When the gas-phase dissociation SnMe3(NH2) → SnMe2(NH2) + CH3 is calculated with PBE0-D3(BJ)//ωB97X-D3(BJ) (remark: not checked against measurements), the D_0 is 2.76 eV.

When the elementary step cyclo[C(CH2CH3)CH2CH2CH2CH]_ads → cyclo[C(CH2CH3)CH2CH2CHCH]_ads + H_ads at the Al-terminated RuAl(100) surface is calculated with optB88-vdW//rev-vdW-DF2 (remark: not checked against measurements), the reaction energy E_rxn, non-interacting separate adsorbates is 0.13 eV.

When a C atom (in C5H13AlO; bonded to 3 H and Al; one of 2 alike) of reacted AlMe2(OiPr) (inserted into a surface Si-Si bond) on H–Si(100)(2×1) with one Si–H bond per dimer atom (coverage 0.85 × 10¹⁴ cm⁻²) is calculated with HSE06 ΔSCF on r²SCAN+rVV10 geometries (remark: its lab check passed, but had no case like this; other products may be lower), the C 1s core-electron binding energy (CEBE) from the adsorbate-free substrate's vacuum level on a scale anchored to one measured line is 287.91 eV.

We ran CCSD(T)//ωB97X-D3(BJ) on the vapor-phase elimination of atomic Br from GeF2Br to give GeF2 (remark: not checked against measurements) and found that its D_0 is 1.01 eV.